Calculated properties

HSE06 run on germanium dangling bond back-bonded to three O atoms with an F atom added, near the interface of GeO2 on germanium(111), depth in a-GeO2 = 5.9 Å, relative to interface 2 (remark: one site in one model; its depth differs with its charge; the site was built around H, so may be tight; a lower structure may be missing; not checked against measurements) finished: binding energy (positive if bound) relative to interstitial F 5.9 Å into the amorphous GeO2 (Fermi level at the VBM of Ge) = 2.30 eV, binding energy (positive if bound) relative to interstitial F 5.9 Å into the amorphous GeO2 (Fermi level at mid-gap of Ge) = 2.30 eV